Calculated properties

MgO [Fm-3m], interstitial Ni, neutral by r²SCAN → d(Ni–O) for the 2 closest O atoms 1.80 Å, d(Ni–Mg) for the 2 closest Mg atoms 2.05 Å
cassiterite (stannic oxide), Ni_{Sn} center, neutral by GGA-PBEsol → d(Ni–O) for the 4 closest O atoms 1.93 Å, stretching force constant between nickel and each of its 4 nearest oxygen atoms 4.7 eV/Å², distance from Ni to each of its 5th through 6th closest O neighbors 1.94 Å, bond-stretching force constant k between Ni and its 5th through 6th closest O atoms 3.7 eV/Å²